DFT results

compound; symmetry; system; functional; remark; result
orthorhombic HfZr2VN4; No. 47; fixed HfZr2TiN4 cell; DFT (PBEsol); doubtful; magnetization M 0.2 μB/atom
tetragonal Ba2Fe2OS2F2; No. 139; -; DFT (LDA); -; "density of states within about 0.2 eV of the Fermi energy 0.593 states/eV per atom; spin polarization around the Fermi energy -49.41 %; maximum local spin moment 3.259 Bohr magnetons"
orthorhombic TiRh5; No. 65; at a pressure of 10 GPa; vdW-DF3-opt2; -; volume 13 Å³/atom
trigonal In4NAs3; No. 156; fixed In4NP3 cell; DFT (r2SCAN); -; frequency of the lowest Γ-point optical mode (negative values denote imaginary frequencies) 23.43 1/cm
rhombohedral Ca2Mg3Ag; No. 166; -; DFT (r2SCAN); -; "volumetric mass density 2.773 g/cc; mean nearest-neighbour distance 3.180 angstrom; a-axis length 6.065 angstrom; cell length c 14.72 angstrom; average distance from the Ag site to its 6 nearest neighbors 3.013 angstrom"
trigonal ordered Sc0.25In0.375Ga0.375N; No. 156; -; DFT (LDA); doubtful: it includes the strain energy of another functional's geometry; ΔHf -0.8 eV/atom
tetragonal BaMgPt2In; No. 119; -; PET-MAD-S 1.6 (machine-learned potential); -; ΔHf -0.9 eV/atom
rhombohedral CsNdO2; No. 166; -; PBE0-1/3; -; magnetization M 0.8 μB/atom